Calculated properties

Au₆Cu (#139)
functional: EAM (force field)
remark: doubtful: the cells may differ in a second way, such as a distortion that only some of them made, so their differences needn't come from the stated change
shear modulus (Hill average): 30.51 GPa
Young's modulus (Hill average): 85.97 GPa
highest zone-centre vibration of the computed cell: 178.1 cm⁻¹

HfSeHBr (#160)
functional: MACE-MPA-0+D3(BJ) (machine-learned potential)
shear modulus (Hill average): 28.35 GPa
Young's modulus (Hill average): 72.03 GPa
elastic constant C11: 166.0 GPa
elastic constant C12: 59.65 GPa
elastic constant C13: 3.89 GPa
elastic constant C33: 69.61 GPa

TiCo₂Al₂ (#107)
functional: PET-OMat-S (machine-learned potential)
shear modulus (Hill average): 79.56 GPa
Young's modulus (Hill average): 202.7 GPa
elastic constant C11: 240.6 GPa
elastic constant C12: 91.47 GPa
elastic constant C13: 120.2 GPa
elastic constant C33: 198.9 GPa

TiPd₃Zn₂ (#123)
functional: PET-OMat-S (machine-learned potential)
shear modulus (Hill average): 47.13 GPa
Young's modulus (Hill average): 127.2 GPa
elastic constant C11: 182.8 GPa
elastic constant C12: 109.6 GPa
elastic constant C13: 126.4 GPa
elastic constant C33: 176.6 GPa

ZrRuAl (P-62m)
functional: PET-OMat-S (machine-learned potential)
shear modulus (Hill average): 50.75 GPa
Young's modulus (Hill average): 136.6 GPa
elastic constant C11: 203.9 GPa
elastic constant C12: 126.8 GPa
elastic constant C13: 117.2 GPa
elastic constant C33: 199.6 GPa

MgHfZn (P4/nmm)
functional: MACE-MPA-0 (machine-learned potential)
remark: doubtful: it relaxed to a cell whose proportions differ from the given one's by over 8%
shear modulus (Hill average): 35.71 GPa
Young's modulus (Hill average): 91.32 GPa
elastic constant C11: 118.0 GPa
elastic constant C12: 34.96 GPa
elastic constant C13: 57.93 GPa
elastic constant C33: 83.10 GPa

Mn3Fe6Co4Ni2 (P-1)
functional: PET-OMat-S (machine-learned potential)
shear modulus (Hill average): 87.82 GPa
Young's modulus (Hill average): 184.0 GPa
highest zone-centre vibration of the computed cell: 272.2 cm⁻¹
energy of mixing from MnFe2Co2 and MnFe2Ni2 in the R-3m structure: 0.954 meV/atom
Poisson's ratio (Hill average): 0.048
longitudinal speed of sound in a polycrystal: 4.595 km/s

SrMg₅SeS₅ (#1)
functional: PET-OMAD-S (machine-learned potential)
shear modulus (Hill average): 43.41 GPa
Young's modulus (Hill average): 107.2 GPa
highest zone-centre vibration of the computed cell: 338.9 cm⁻¹
energy of mixing from SrMg5Se6 and SrMg5S6 in the C2/m structure: 6.065 meV/atom
Poisson's ratio (Hill average): 0.235
longitudinal speed of sound in a polycrystal: 6.251 km/s

HgZn₃SeTe₃ (#160)
functional: PET-OMat-S (machine-learned potential)
shear modulus (Hill average): 18.25 GPa
Young's modulus (Hill average): 47.70 GPa
elastic constant C11: 67.34 GPa
elastic constant C12: 27.07 GPa
elastic constant C13: 25.37 GPa
elastic constant C33: 80.58 GPa

Cs₂ZnSnTe₂Se₂ (#5)
functional: PET-OMat-S (machine-learned potential)
shear modulus (Hill average): 6.69 GPa
Young's modulus (Hill average): 17.48 GPa
highest zone-centre vibration of the computed cell: 217.4 cm⁻¹
energy of mixing from Cs2ZnSnTe4 and Cs2ZnSnSe4 in the I-42m structure: 10.06 meV/atom
Poisson's ratio (Hill average): 0.307
longitudinal speed of sound in a polycrystal: 2.244 km/s

Y₂VAsO₈ (#82)
functional: r2SCAN
shear modulus (Hill average): 69.68 GPa
Young's modulus (Hill average): 182.2 GPa
energy of mixing from YVO4 and YAsO4 in the I41/a structure: -1.782 meV/atom
Poisson's ratio (Hill average): 0.307
longitudinal speed of sound in a polycrystal: 7.024 km/s
transverse speed of sound in a polycrystal: 3.703 km/s

cubic perovskite PbGeO₃
functional: MACE-MPA-0 (machine-learned potential)
shear modulus (Hill average): 87.45 GPa
Young's modulus (Hill average): 224.3 GPa
elastic constant C11: 240.4 GPa
elastic constant C12: 137.9 GPa
elastic constant C44: 125.0 GPa
Poisson's ratio (Hill average): 0.283